DFT results

Hf₃Cu₂Ga₃ (Cmcm, no. 63); DFT-r2SCAN; bulk modulus K 141 GPa